Calculated properties

Calculations on the reaction C-H* + HfCl4 → C-HfCl3* + HCl (ligand exchange on a hydrogen-ended surface) on diamond(111), with one H on each top C atom (0.88 nm² supercell) with transition-state theory on HSE06-D3(BJ)//r2SCAN+rVV10 (remark: not checked against measurements) yield a log10 of the rate constant in s⁻¹ from the adsorbed state at 300 °C of -18.3 and a log10 of the rate constant in s⁻¹ from the adsorbed state at 400 °C of -13.7. Calculations on an O atom (bonded to 1 In, 1 Ga and 1 Zn; 3.06 Å from the defect) at an O vacancy holding one H (charge +1; as H on metal; the missing O was bonded to 2 In and 1 Zn; nearest metals In at 2.1 Å, Zn at 2.5 Å, In at 2.6 Å, Zn at 2.9 Å and Zn at 3.7 Å) in low-density amorphous InGaZnO₄ (4.75 g/cm³) with HSE06 on r2SCAN geometries (remark: such values missed their lab check; a learned potential made the glass) yield a ¹⁷O quadrupolar coupling constant C_Q of 5.82 MHz. With r2SCAN, we obtain for an O atom (neighbours Ga at 1.83 Å (which has 3 O), Ga at 1.89 Å (4 O), Zn at 2.13 Å (4 O); 3.15 Å from the defect) at an O vacancy holding one H (charge 0; as H on metal; the missing O was bonded to 3 Ga; nearest metals Ga at 1.7 Å, Ga at 1.9 Å, Ga at 2.2 Å, Zn at 3.1 Å and Ga at 3.1 Å) in amorphous Ga-Zn oxide (Ga:Zn = 2:1) (remark: not checked against measurements; a learned potential made the glass; this form is never the stable one in HSE06) a contact hyperfine parameter for O-17 of -39.4 MHz, a ¹⁷O hyperfine principal value (smallest in magnitude) of -30.8 MHz, an oxygen-17 principal hyperfine parameter A of intermediate magnitude of -30.9 MHz and a largest-magnitude ¹⁷O A-tensor principal component of -56.5 MHz. With DD-PBE0 on HSE06 geometries, we obtain for interstitial Ta in beta-Si3N4 (P63/m) (charge 0, spin 1/2, about S6 symmetry) a total spin-up minus spin-down population of the N atoms of 0.22 electrons, a total spin-up minus spin-down population of the Si atoms of 0.02 electrons and a total spin-up minus spin-down population of the Ta atoms of 0.76 electrons.